{"formula": "Zr2Pt6B", "sg": "Fm-3m", "xc": "r2SCAN", "density of states within about 0.2 eV of the Fermi energy [states/eV per atom]": 1.062}
{"formula": "FeCo3Pd", "sg": "P2_1/m", "xc": "PBEsol", "density of states within about 0.2 eV of the Fermi energy [states/eV per atom]": 0.865, "spin polarisation of the electronic states near the Fermi level [%]": -67.68, "maximum local spin moment [μ_B]": 2.733}
{"formula": "MgZn5", "sg": "P-62m", "xc": "vdW-DF-cx", "density of states within about 0.2 eV of the Fermi energy [states/eV per atom]": 0.287}
{"formula": "NbPt2", "sg": "Fd-3m", "xc": "r²SCAN-L", "density of states within about 0.2 eV of the Fermi energy [states/eV per atom]": 1.278}
{"formula": "Hf3Fe4Ga", "sg": "R-3m", "xc": "PBEsol", "density of states within about 0.2 eV of the Fermi energy [states/eV per atom]": 0.921}
{"formula": "Zr3Ir2PdAl3", "sg": "P-62m", "xc": "HSE06", "density of states within about 0.2 eV of the Fermi energy [states/eV per atom]": 0.311}
{"formula": "Ni3Ga", "sg": "I4/mmm", "case": "-0.75% uniaxial strain along [110]", "xc": "HSE06", "density of states within about 0.2 eV of the Fermi energy [states/eV per atom]": 0.474, "average Fermi velocity [10⁵ m/s]": 4.573, "total energy per atom referenced to zero strain [meV atom⁻¹]": 0.258, "stress along the uniaxial loading direction (positive for tension) [GPa]": -1.007}
{"formula": "Fe5Pt4Pd", "sg": "Pmmm", "xc": "AM05", "density of states within about 0.2 eV of the Fermi energy [states/eV per atom]": 0.642, "spin polarisation of the electronic states near the Fermi level [%]": -42.07, "maximum local spin moment [μ_B]": 2.865}
{"formula": "InPbSb", "sg": "P63mc", "case": "+3% biaxial strain in the (0001) plane, other dimensions held", "xc": "r2SCAN", "remark": "doubtful", "density of states within about 0.2 eV of the Fermi energy [states/eV per atom]": 0.330}
{"formula": "NbMoW5", "sg": "Cm", "case": "under biaxial strain of +1.5% in the (001) plane", "xc": "r2SCAN", "density of states within about 0.2 eV of the Fermi energy [states/eV per atom]": 0.382, "total energy per atom referenced to zero strain [meV atom⁻¹]": 10.27, "mean in-plane normal stress in the tension-positive convention [GPa]": 7.009}
{"formula": "MoSn2S5Se", "sg": "P3m1", "xc": "HSE06", "density of states within about 0.2 eV of the Fermi energy [states/eV per atom]": 0.081}
{"formula": "chi-WCo3", "case": "+2.4% (0001) biaxial strain, out-of-plane dimension fixed", "xc": "HSEsol", "density of states within about 0.2 eV of the Fermi energy [states/eV per atom]": 0.288, "spin polarisation of the electronic states near the Fermi level [%]": -7.93, "maximum local spin moment [μ_B]": 1.164}
{"formula": "Hf4InGa", "sg": "Cmmm", "case": "uniaxial [010] strain of +2.4%", "xc": "rSCAN", "density of states within about 0.2 eV of the Fermi energy [states/eV per atom]": 0.357}
{"formula": "Ni2Nb2Si3Ge", "sg": "P4mm", "case": "lattice parameters set to Ni2Mo2Si3Ge values", "xc": "r2SCAN", "density of states within about 0.2 eV of the Fermi energy [states/eV per atom]": 0.633}
{"formula": "PdSnBi", "sg": "R-3m", "xc": "r²SCAN+rVV10", "density of states within about 0.2 eV of the Fermi energy [states/eV per atom]": 0.440}
{"formula": "La4Pt3Zn", "sg": "Pmm2", "xc": "PBEsol", "density of states within about 0.2 eV of the Fermi energy [states/eV per atom]": 0.821}